r²SCAN+rVV10 gives the cubic MgSe(100)/tetragonal BaWO4(112) interface, fit 2 a work of separation W_sep of 0.772 J m-2, a shortest nearest-neighbour distance across the interface of 1.94 Å and an interface dipole Δ of 0.688 eV. r²SCAN+rVV10 predicts that the fcc Ag(100)/orthorhombic PtO2(110) interface (remark: this method failed a lab check: work of separation) has a work of separation W_sep of 2.12 J m-2.